DFT results

| formula | space group | case | theory | average volume per atom [Å3/atom] |
|---|---|---|---|---|
| In2 N1 Zn1 | Cmcm, No. 63 | +1.5% [100] uniaxial strain | PBEsol | 16.8 |